First-principles data

Calculations on Cs₄PtO₄(010) [C2/m, No. 12] (slab thickness = 13.2 Å) with r²SCAN yield a surface energy of 0.47 J m-2.

With r²SCAN+D3(BJ)-ATM, we obtain for the (100) surface of SrLaGaO₄ (strontium lanthanum gallate) [I4mm, No. 107] (slab thickness = 3.8 Å) (remark: doubtful: it includes the strain energy of another functional's geometry) a surface energy of 1.16 J m-2.

With r²SCAN, we obtain for the (10-10) surface of Ca2Cu3Zn [P63/mmc] (9.2 Å film) a surface energy of 0.71 J m-2.

With GGA-PBEsol, we obtain for MgCu₂SiSSe₃(010) [Cm, No. 8] (slab thickness = 11.9 Å) a surface energy of 0.58 J m-2.

Calculations on the (11-20) surface of LaAgSeTe [R-3m] (11.8 Å film) with DFT-LDA (remark: doubtful: it includes the strain energy of another functional's geometry) yield a surface energy of 0.54 J m-2.

With PET-OMat-S (machine-learned potential), we obtain for UCu₂As₂(112̄0) [P3̄m1, No. 164] (slab thickness = 4.0 Å) a surface energy of 0.91 J m-2.

With HISS, we obtain for the (11-20) surface of KScSe2 [R-3m] (5.9 Å film) (remark: doubtful: it includes the strain energy of another functional's geometry) a surface energy of 0.64 J m-2.

Calculations on CoNi₃Cu₂(110) [P4mm, No. 99] (slab thickness = 5.2 Å) with GAM (remark: doubtful: it includes the strain energy of another functional's geometry) yield a surface energy of 2.01 J m-2.

With r²SCAN, we obtain for Sc₂CrF₈(110) [C2/m, No. 12] (slab thickness = 10.2 Å) a surface energy of 0.76 J m-2.

With r²SCAN, we obtain for LaAu₂AgAl₂(112̄0) [P3̄m1, No. 164] (slab thickness = 11.0 Å) a surface energy of 1.13 J m-2.

With r²SCAN, we obtain for the (100) surface of TiAl5 [Cmmm] (7.9 Å film) a surface energy of 1.41 J m-2.

With LDA+U, we obtain for the (110) surface of Sr₂V₂O₇ (distrontium divanadate) [C2/m, No. 12] (slab thickness = 17.6 Å) (remark: doubtful: it includes the strain energy of another functional's geometry) a surface energy of 0.71 J m-2.

Calculations on the (100) surface of NiAsS [Pca21] (11.2 Å film) with r²SCAN yield a surface energy of 0.48 J m-2.

With MEAM (force field), we obtain for the (110) surface of Co4Ni [I4/m] (3.9 Å film) a surface energy of 2.03 J m-2.

With HSE03, we obtain for LaNi₄Zn₂(100) [I4/mmm, No. 139] (slab thickness = 9.3 Å) (remark: doubtful: it includes the strain energy of another functional's geometry) a surface energy of 1.43 J m-2.

Calculations on Mg₄Pd₃Au(112̄0) [R3̄m, No. 166] (slab thickness = 6.7 Å) with GGA-PBEsol yield a surface energy of 1.17 J m-2.

Calculations on Ti₆Ni₂N(100) [C2/m, No. 12] (slab thickness = 15.1 Å) with PET-OMat-S (machine-learned potential) yield a surface energy of 2.18 J m-2.

With GGA-PBEsol, we obtain for Rb₂CoF₄(001) [I4/mmm, No. 139] (slab thickness = 6.8 Å) a surface energy of 0.13 J m-2.

Calculations on La₄Zn₂In(101̄1) [R3̄m, No. 166] (slab thickness = 8.9 Å) with r²SCAN+SOC yield a surface energy of 0.83 J m-2.

With PET-OMAD-S (machine-learned potential), we obtain for Al₂WO₆(112̄0) [P3̄1m, No. 162] (slab thickness = 7.2 Å) (remark: doubtful: the cell's symmetry or starting geometry may have kept it from a lower structure) a surface energy of 1.49 J m-2.

With GGA-PBEsol, we obtain for PdNi₃In₆(112̄0) [P3m1, No. 156] (slab thickness = 6.6 Å) a surface energy of 1.07 J m-2.

Calculations on the (110) surface of Sc5ZrAu4 [P4/mmm] (4.7 Å film) with PET-OMat-S (machine-learned potential) yield a surface energy of 1.03 J m-2.

Calculations on Sc₄Rh₅In(110) [P4/mmm, No. 123] (slab thickness = 9.1 Å) with MACE-MPA-0 (machine-learned potential) yield a surface energy of 1.39 J m-2.

With r²SCAN, we obtain for Zr₃CoSi₂(100) [Pnma, No. 62] (slab thickness = 10.5 Å) a surface energy of 1.85 J m-2.

Calculations on Cd₂HgSSe₂(100) [I4̄m2, No. 119] (slab thickness = 6.4 Å) with GGA-PBEsol yield a surface energy of 0.34 J m-2.

With r²SCAN+D4, we obtain for the (110) surface of Sr4CaTe5 [I4/mmm] (6.6 Å film) (remark: doubtful: it includes the strain energy of another functional's geometry) a surface energy of 0.38 J m-2.

Calculations on the (010) surface of Sr2PbSnO6 [P21/c] (5.9 Å film) with HISS (remark: doubtful: it includes the strain energy of another functional's geometry) yield a surface energy of 1.00 J m-2.

Calculations on the (100) surface of PdCu8 [I4/mmm] (3.8 Å film) with HISS (remark: doubtful: it includes the strain energy of another functional's geometry) yield a surface energy of 1.49 J m-2.

With HSE12, we obtain for CoAg₃Cu₂(100) [C2/m, No. 12] (slab thickness = 12.3 Å) (remark: doubtful: it includes the strain energy of another functional's geometry) a surface energy of 1.06 J m-2.

With HSE, we obtain for the (112̄0) surface of ScTe (scandium monotelluride) [P6₃/mmc, No. 194] (slab thickness = 8.1 Å) (remark: doubtful: it includes the strain energy of another functional's geometry) a surface energy of 0.68 J m-2.

With r²SCAN, we obtain for Sc₄Au₂CuGa(112̄0) [R3̄m, No. 166] (slab thickness = 4.7 Å) a surface energy of 1.25 J m-2.

With PET-OMat-S (machine-learned potential), we obtain for SrMgPd₂Ga(100) [I4̄m2, No. 119] (slab thickness = 4.2 Å) a surface energy of 0.74 J m-2.